Relaxed structures from a DFT study of these cases:
- an As vacancy with added N near the interface of Al2O3 on cation-terminated In0.5Ga0.5As(001)
- an As vacancy near the interface of Al2O3 on cation-terminated In0.5Ga0.5As(001)

They can include metastable forms and reference structures, such as a clean host or a free molecule. Learned potentials proposed many of the starting structures, and made any amorphous part.

A periodic cell (Al58As47Ga28H2In28NO98, charge +1, net moment 1 μB), relaxed in HSE06:
262
Lattice="11.849 0 0 0 11.7451 0 0.4268 0.5867 31.418" pbc="T T T"
In 6.493 5.647 0.015
In 0.491 0.117 0.058
Ga 9.076 3.148 0.077
O 7.862 10.59 0.131
Ga 2.656 3.315 0.235
In 11.417 6.611 0.267
In 6.138 0.056 0.473
Ga 2.91 9.165 0.824
Ga 8.964 9.274 0.84
As 4.394 4.729 1.53
As 7.654 1.811 1.663
As 10.262 4.71 1.658
As 1.69 1.668 1.832
As 1.545 7.47 1.822
As 7.53 7.46 1.754
As 10.559 10.773 1.875
As 4.429 10.611 2.009
In 0.055 3.219 3.122
In 5.941 3.263 3.088
Ga 9.036 0.364 3.224
Ga 3.108 6.08 3.189
Ga 8.895 6.07 3.248
In 6.006 8.955 3.293
In 0.09 9.114 3.315
Ga 3.019 0.336 3.4
As 1.696 4.629 4.643
As 7.648 10.532 4.63
As 4.482 1.787 4.725
As 10.331 1.833 4.721
As 7.535 4.622 4.705
As 4.35 7.578 4.742
As 10.314 7.57 4.682
As 1.694 10.533 4.803
In 6.058 0.236 6.145
In 0.106 6.122 6.132
In 11.905 0.304 6.175
Ga 3.055 3.204 6.172
Ga 8.943 3.221 6.202
In 5.988 6.123 6.185
Ga 3.04 9.06 6.246
Ga 8.973 9.068 6.15
As 1.688 1.738 7.644
As 10.345 4.68 7.637
As 7.591 7.614 7.63
As 4.448 10.537 7.643
As 10.328 10.544 7.63
As 7.615 1.712 7.66
As 4.41 4.651 7.661
As 1.66 7.58 7.67
Ga 3.062 0.25 9.104
Ga 8.99 0.255 9.141
In 6.024 3.189 9.135
In 11.934 3.202 9.127
Ga 3.034 6.098 9.128
Ga 8.973 6.149 9.103
In 6.005 9.058 9.145
In 11.911 9.081 9.123
As 4.43 1.704 10.579
As 10.368 1.722 10.614
As 1.67 4.66 10.612
As 7.628 4.676 10.589
As 4.413 7.546 10.581
As 10.335 7.593 10.585
As 7.605 10.536 10.593
As 1.669 10.554 10.573
Ga 3.055 3.155 12.047
Ga 2.982 8.989 12
In 6.058 0.29 12.088
In 11.997 0.297 12.129
Ga 9.031 3.237 12.082
In 6.011 6.1 12.104
In 11.925 6.141 12.104
Ga 8.958 9.052 12.058
As 4.381 10.466 13.366
As 7.627 1.829 13.535
As 4.386 4.6 13.532
As 7.635 7.554 13.547
As 10.372 10.502 13.476
As 1.702 1.821 13.627
As 10.422 4.639 13.62
As 1.641 7.615 13.581
Ga 9.12 0.366 14.868
In 5.931 9.037 14.88
Ga 3.04 11.871 14.855
Ga 2.855 5.908 14.996
In 5.976 3.223 15.098
Ga 9.062 6.13 15.082
In 11.733 8.931 15.097
In 0.356 3.482 15.279
N 1.763 4.843 16.126
As 7.64 10.615 16.131
As 4.696 1.248 16.319
As 4.406 7.427 16.334
As 1.563 10.567 16.319
As 10.485 1.737 16.492
As 7.678 4.577 16.549
As 10.429 7.355 16.735
Ga 2.905 8.925 17.531
Ga 8.82 9.014 17.498
In 6.404 6.484 17.765
In 0.359 0.428 18.034
Ga 8.94 2.891 18.035
In 1.735 5.598 18.022
In 6.523 11.932 18.078
Ga 3.457 1.891 18.19
O 1.539 7.695 18.163
O 7.328 8.219 18.395
O 1.648 2.047 18.598
O 7.938 1.52 18.933
O 4.399 3.255 19.014
O 3.361 9.861 18.961
H 9.661 3.784 19.078
O 8.76 10.194 19.074
O 3.368 5.906 19.452
O 4.051 0.812 19.643
O 0.84 4.609 19.665
Al 0.852 8.241 19.653
O 5.949 10.562 19.706
Al 4.656 4.761 19.797
O 6.054 5.848 19.762
O 11.297 9.235 19.806
Al 7.269 9.36 19.767
O 11.664 11.695 19.971
Al 1.219 2.92 20.076
Al 10.16 10.657 20.127
Al 4.14 10.835 20.105
O 11.809 7.03 20.626
Al 4.431 2.255 20.727
Al 8.037 1.473 20.764
O 11.518 2.509 20.793
O 2.227 8.278 20.805
O 6.305 2.185 20.93
Al 3.122 6.807 20.949
O 9.606 0.525 21.107
O 2.642 2.94 21.129
Al 0.473 5.488 21.159
O 7.168 8.252 21.191
Al 6.222 6.718 21.331
O 4.802 4.028 21.415
Al 10.891 8.402 21.438
O 8.59 3.104 21.5
O 9.505 9.628 21.462
Al 11.458 0.837 21.617
O 3.239 10.598 21.733
Al 10.325 3.274 21.916
Al 6.774 3.68 21.936
O 2.138 5.643 21.904
O 4.564 6.925 21.911
O 7.402 11.933 21.955
O 10.964 4.921 22.149
O 4.366 1.124 22.216
O 6.964 5.455 22.336
Al 2.158 9.249 22.317
O 1.285 0.925 22.371
Al 3.067 4.111 22.456
O 9.82 7.419 22.483
Al 8.42 8.602 22.535
O 0.335 9.1 22.485
Al 6.044 1.062 22.664
Al 9.02 11.489 22.812
Al 2.885 12.037 22.837
O 10.893 11.456 23.014
O 11.051 2.338 23.229
O 6.565 2.692 23.379
Al 10.295 6.029 23.437
O 2.862 8.102 23.524
O 1.615 3.775 23.604
O 4.16 4.789 23.692
O 8.547 9.987 23.711
Al 1.082 2.068 23.773
Al 3.796 6.585 23.806
Al 11.858 10.266 23.803
O 7.572 7.715 23.856
O 8.891 1.18 23.952
Al 7.31 6.002 24.026
O 1.852 10.375 23.978
O 8.975 5.192 24.217
O 2.821 1.297 24.347
O 6.235 0.464 24.413
O 11.749 6.373 24.399
Al 7.392 1.78 24.618
Al 1.181 5.132 24.723
O 5.264 6.838 24.725
Al 10.345 1.711 24.902
Al 2.423 8.99 24.998
Al 8.179 8.96 25.128
O 12.119 1.477 25.22
Al 5.058 4.691 25.232
O 6.819 4.817 25.229
O 2.623 5.983 25.223
O 11.053 9.591 25.21
O 6.372 9.572 25.423
O 9.482 7.601 25.549
Al 8.564 4.17 25.709
Al 11.41 7.8 25.672
O 10.269 3.394 25.774
Al 3.713 1.493 25.878
Al 5.41 8.18 25.891
Al 6.111 11.249 25.897
O 4.635 3.065 25.954
O 7.868 2.552 26.066
O 1.266 8.345 26.132
O 3.734 8.795 26.133
O 9.774 0.536 26.288
O 1.049 4.343 26.305
O 4.607 11.855 26.554
O 8.62 9.735 26.7
Al 10.312 10.538 26.686
Al 0.759 1.083 26.832
O 4.537 5.393 26.884
Al 2.631 5.144 27.007
O 11.16 6.609 27.032
O 12.114 11.21 27.044
O 2.413 1.521 27.117
Al 11.438 3.699 27.092
Al 9.394 6.688 27.051
O 6.603 7.492 27.065
O 8.741 5.08 27.244
O 6.974 12.093 27.237
Al 8.489 1.319 27.387
Al 2.616 8.146 27.527
Al 4.86 3.702 27.72
O 11.572 2.102 27.866
O 1.937 6.508 27.947
Al 7.66 8.867 28.035
Al 5.616 6.362 28.1
O 3.111 3.852 28.196
O 10.85 9.482 28.2
O 4.193 7.618 28.324
O 6.274 4.65 28.445
Al 12.132 6.247 28.428
O 6.097 9.725 28.446
Al 5.433 12.173 28.368
O 4.92 2.145 28.476
O 8.794 2.715 28.529
O 8.884 7.493 28.468
O 1.988 9.567 28.636
Al 0.39 10.445 28.595
Al 8.012 4.259 28.71
O 11.774 4.535 28.68
Al 3.09 1.994 28.752
O 9.251 12.104 28.849
O 3.731 11.942 29.145
Al 10.606 1.421 29.232
Al 5.2 8.584 29.398
Al 10.017 8.506 29.451
O 8.473 9.54 29.507
O 6.152 7.116 29.741
O 11.468 7.219 29.67
Al 3.043 10.501 29.731
O 11.787 11.793 29.709
Al 8.077 11.189 29.783
O 6.523 12.062 29.848
O 1.728 2.161 29.913
Al 0.642 3.564 30.017
O 8.301 4.772 30.438
O 10.892 2.707 30.555
O 4.177 9.387 30.552
H 4.133 3.269 30.681
O 1.488 4.661 31.08
O 10.447 8.8 31.184
O 2.15 10.786 31.218
